First-principles data

DFT-r2SCAN gives N on C's site next to interstitial N in 4H-SiC in P63mc (4H polytype, charge 0, on the C site with 4 Si at 1.88 to 1.90 Å) (remark: such values missed their lab check) a C 1s E_B(defective) − E_B(pristine), initial state only, 2-atom average for the highest-valued of 4 kinds of site at 3.2 Å from the defect centre of -0.11 eV.
DFT-r2SCAN gives As on C's site next to interstitial H in C in Fd-3m (charge 0) (remark: such values missed their lab check) an initial-state chemical shift of the C 1s binding energy with respect to the defect-free host, averaged over 3 atoms located 1.8 Å from the center of the defect of -0.76 eV, an initial-state chemical shift of the C 1s binding energy with respect to the defect-free host, averaged over 3 atoms located 2.0 Å from the center of the defect of 0.13 eV, an initial-state chemical shift of the C 1s binding energy with respect to the defect-free host, averaged over 3 atoms located 2.3 Å from the center of the defect of 0.07 eV, an initial-state C 1s core-level binding energy shift relative to the pristine crystal for an atom 2.6 Å from the defect center of -0.69 eV, an initial-state chemical shift of the C 1s binding energy with respect to the defect-free host, averaged over 4 atoms located 2.7 Å from the center of the defect of 0.12 eV and an initial-state C 1s core-level binding energy shift relative to the pristine crystal for an atom 3.3 Å from the defect center of 0.19 eV.